Simulation summary

Al(CH2CHCH2)(C2H5) adsorbed on Al-terminated NiAl(100); RPBE//rev-vdW-DF2 (remark: the same calculation in rev-vdW-DF2 missed its lab check; some starts fell apart, so it may be short-lived); ΔE_f (vs. Al(s), CH4(g), H2(g)): 3.72 eV
AlH3Cl on the (001) face of Al/Cu-terminated η2-CuAl in the b < c < a setting; optB88-vdW//rev-vdW-DF2 (remark: the same calculation in rev-vdW-DF2 missed its lab check); ΔE_f (vs. Al(s), HCl(g), H2(g)): -2.99 eV
CH2CHC on θ-CuAl2(101), Al/Cu termination; optB88-vdW//rev-vdW-DF2 (remark: the same calculation in rev-vdW-DF2 missed its lab check); formation energy with CH4(g) and H2(g) as reference states: 3.65 eV
O_i near the SiO2/Si(001) interface at a biaxial strain of ε = +1.5%, 8.3 Å into the Si from interface 1, bonded to 2 Si at charge 0, Fermi level at the VBM of Si, against O2 molecules; DFT (r2SCAN) (remark: one site in one model; not checked against measurements); defect formation energy E_f for q = 0: -3.06 eV
an O vacancy near the interface of amorphous La2O3 on amorphous SiO2, 4.0 Å into the amorphous La2O3 from interface 2, at a site bonded to 4 La, Fermi level at the VBM of amorphous La2O3, against O2 molecules; hybrid DFT (HSE06) (remark: one site in one model; not checked against measurements); defect formation energy E_f for q = 0: 6.47 eV; defect formation energy E_f for q = -1: 10.80 eV
interstitial H near the interface of orthorhombic HfO2(100) on amorphous SiO2, 1.5 Å into the amorphous SiO2 from interface 2, bonded to 1 O at charge +1, bonded to 1 Hf + 1 Si at charge -1, Fermi level at the VBM of orthorhombic HfO2, against H2 molecules; hybrid DFT (HSE06) (remark: one site in one model; its depth differs with its charge; not checked against measurements); defect formation energy E_f for q = -1: 4.64 eV
interstitial H near the interface of SiO2 on Ge(001), 2.4 Å into the amorphous SiO2 from interface 2, bonded to 1 O at charge +1, bonded to 1 H at charge -1, Fermi level at the VBM of Ge, against H2 molecules; HISS (remark: one site in one model; its depth differs with its charge; not checked against measurements); defect formation energy E_f for q = +1: -0.26 eV
CH3CNH/Pt(111) adsorption system; optB88-vdW//rev-vdW-DF2 (remark: the same calculation in rev-vdW-DF2 missed its lab check); ΔE_form with CH4, NH3 and H2 gases as the energy reference: 1.28 eV
interstitial Li near the a-HfO2/a-InGaZn4O7 interface, 1.6 Å into the amorphous InGaZn4O7 from interface 2, bonded to 4 O + 1 Zn at charge +1, Fermi level at the VBM of amorphous InGaZn4O7, against bcc Li; hybrid DFT (HSE06) (remark: one site in one model; includes a wider rearrangement of the stack; a hybrid's energy for a metal is a doubtful reference; not checked against measurements); defect formation energy E_f for q = +1: -4.09 eV
Ga_Hf near the a-HfO2/a-In3GaZn2O8 interface, 1.9 Å into the amorphous HfO2 from interface 1, at a site bonded to 8 O, Fermi level at the VBM of amorphous In3GaZn2O8, against α-Ga and hcp Hf; DFT (r2SCAN) (remark: one site in one model; includes a wider rearrangement of the stack; not converged with the cell's size; not checked against measurements); defect formation energy E_f for q = +1: 6.56 eV
HCOO on Rh(111) with 1.9 preadsorbed MeCp ligands per nm², 1.57 nm² cell; r2SCAN+rVV10//rev-vdW-DF2 (remark: the same calculation in rev-vdW-DF2 missed its lab check on clean surfaces; the slab's lower magnetic state isn't used); ΔE_form with H2O, CH4 and H2 gases as the energy reference: 1.07 eV
Ir(cod)Cp adsorbed on Ir(211), cod: 1,5-cyclooctadiene; rev-vdW-DF2 (remark: this method missed its lab check; an adsorbate's ring lies on the surface, and has nearly left its metal); formation energy (against Ir(cod)Cp(g)): -3.99 eV; ΔE_f (vs. Ir(s), CH4(g), H2(g)): 10.34 eV
V_O defect in the interface region of GeO2 on Ge(110), 0.3 Å into the amorphous GeO2 from interface 1, at a site bonded to 2 Ge, Fermi level at the VBM of Ge, against O2 molecules; HISS (remark: one site in one model; not checked against measurements); defect formation energy E_f for q = 0: 2.63 eV
NH2 adsorbed on Mo(321) precovered with 14.4 NH per nm², 1.11 nm² cell; r2SCAN+rVV10//rev-vdW-DF2 (remark: the same calculation in rev-vdW-DF2 missed its lab check on clean surfaces; the search may have missed a lower arrangement of the layer); formation energy with NH3(g) and H2(g) as reference states: -1.44 eV; adsorption energy relative to that on the clean surface (positive = destabilized): 0.43 eV
AlH3I adsorbate on D0₂₃-type ZrAl3(110), Al termination; RPBE//rev-vdW-DF2 (remark: the same calculation in rev-vdW-DF2 missed its lab check); ΔE_f (vs. Al(s), HI(g), H2(g)): -1.80 eV
atomic Si adsorbed on Si-terminated NiSi2(111) precovered with 5.2 CH3 per nm², 1.15 nm² cell; RPBE//rev-vdW-DF2 (remark: the same calculation in rev-vdW-DF2 missed its lab check on clean surfaces); formation energy with SiH4(g) and H2(g) as reference states: 0.33 eV; adsorption energy relative to that on the clean surface (positive = destabilized): 0.31 eV